Calculated properties

crystal	space group	system	theory	remark	result
CuEuAs	No. 194	neutral Cu on the As site (Cu<sub>As</sub>), 24-atom cell	r2SCAN	-	total spin moment per cell 56.57 Bohr magnetons; maximum site-projected spin moment 6.497 Bohr magnetons
vacancy-ordered double perovskite SnRb<sub>2</sub>Cl<sub>6</sub>	-	-	PBEsol	-	longitudinal acoustic velocity (polycrystalline average) 2.599 km s⁻¹; polycrystalline transverse sound velocity 1.458 km s⁻¹; Debye temperature from elastic constants 157.8 K
ilmenite-type TaLiO<sub>3</sub>	No. 148	neutral Li self-interstitial (Li<sub>i</sub>), 40-atom cell	PBEsol	-	total spin moment per cell 1 Bohr magnetons; maximum site-projected spin moment 0.092 Bohr magnetons
Al<sub>2</sub>Ga<sub>3</sub>In<sub>3</sub>P<sub>8</sub>	No. 5	-	GFN1-xTB (tight binding)	-	average volume per atom 23.3 Å³ per atom
Sn<sub>2</sub>Se<sub>3</sub>S	-	freestanding sheet	PBEsol	-	IP 6.29 eV
SnTiZrSe<sub>6</sub>	No. 8	freestanding sheet, 1 layer	PBE+D3(BJ)	-	cleavage energy 0.42 J/m²
ZnMg<sub>4</sub>O<sub>5</sub>	No. 71	(001) facet, 15.1 Å film	PBE	-	computed E<sub>g</sub> 1.77 eV
SnTiS<sub>3</sub>Se	No. 156	neutral S self-interstitial (S<sub>i</sub>), 24-atom cell, from the pure elements	r2SCAN+rVV10	doubtful: it includes the strain energy of another functional's geometry	defect formation enthalpy ΔH<sub>f</sub> 2.19 eV
SnZnCdGeO<sub>6</sub>	No. 146	Al at the Sn position (Al<sub>Sn</sub>), 1 in 4	r2SCAN	-	total spin moment per cell 1 Bohr magnetons; maximum site-projected spin moment 0.091 Bohr magnetons
cubic double perovskite WZnSr<sub>2</sub>O<sub>6</sub>	-	-	PBEsol	-	largest normal-mode wavenumber at the simulation cell's Brillouin-zone center 862.0 cm-1
In	No. 194	(10-10) facet, 5.8 Å film	PBE+D3	-	average DOS within approximately ±0.2 eV of the Fermi level 0.532 states/eV per atom
HfGeN<sub>2</sub>O	No. 9	(010) facet, 6.2 Å film	PBE	-	⟨d<sub>NN</sub>⟩ 1.827 Å; film thickness t from the outermost nuclear positions 5.693 Å; smallest interatomic separation 1.742 Å